DFT results

Hf2CoAl8 in P4/mmm | r2SCAN | net magnetic moment μ: 0.00 μ_B/atom
LaNi4Pt in F-43m, (110)-oriented surface | r2SCAN (remark: perhaps lowered by a distortion) | surface energy σ: 1.32 J/m²